Simulation summary

reaction Mo(CH2CHCH2)Cp(CO)2* → Mo(CH2CHCH2)Cp(CO)* + CO* on Mo(110) precovered with 1.7 CH2CHCH2 per nm², 1.75 nm² of surface per periodic cell by harmonic transition-state theory on optB88-vdW//rev-vdW-DF2 (remark: the same calculation in rev-vdW-DF2 missed its lab check on clean surfaces' barriers; may be too fast, as any rise to the separated fragments isn't counted) -> log10(reaction probability per collision from the gas) at 300 °C, site blocking by the layer ignored 0.0
the reaction CH3OH* → CH3O* + H* on Ir(111) precovered with 13.6 F per nm², 1.03 nm² cell by harmonic transition-state theory on rev-vdW-DF2 (remark: this method missed its lab check on clean surfaces' barriers; any barrier to entering the layer is left out) -> log10(reaction probability per collision from the gas) at 300 °C, site blocking by the layer ignored -0.5